Computed values

According to ωB97M-V/SMD//B3LYP-D4, the aqueous cleavage of the Ge-Ge bond of Ge(OGeH3)3-GeH3 (a cluster model of germanium under its native oxide) by F⁻ (with 3 extra explicit water molecules and 1 M etchant, via an associative route) (remark: this method missed its lab check) has an electronic energy of the product complex relative to the isolated reactants of -53.2 kJ/mol. At the ωB97M-V/SMD//B3LYP-D4 level, wet-chemical scission of the hafnium silicate model compound Hf(OSiH$_3$)$_2$(OH)–OSiH$_3$ at its Hf–O bond by aqueous H$_2$O$_2$ along a pathway that conserves the O–O bond (3 additional explicit water molecules, 1 M etchant, pathway in which the metal first binds the incoming group) (remark: this method missed its lab check; includes the metal's uptake of water; the metal may hold too few waters; forms with a further bridge, which can be much lower, were left out) shows an electronic energy of the product complex relative to the isolated reactants of -98.1 kJ/mol. At the ωB97M-V/SMD//B3LYP-D4 level, the aqueous cleavage of the Si-O bond of Si(CH3)3-OH (a cluster model of a low-k organosilicate) by acid hydrolysis with H3O⁺ (3 further explicit waters, etchant at 1 mol/L, direct path with no adduct) (remark: this method missed its lab check; a structure keeps a stray imaginary mode; probably too high, as the hydronium must stay beside the bond) shows an electronic energy of the product complex relative to the isolated reactants of -33.6 kJ/mol. According to ωB97M-V/SMD//B3LYP-D4, the aqueous cleavage of the Si-B bond of SiF3-BH3⁻ (a cluster model of boron-doped silicon) by water (in neat water with 3 additional explicit waters, associative route) (remark: this method missed its lab check) has an electronic energy of the product complex relative to the isolated reactants of -80.0 kJ/mol.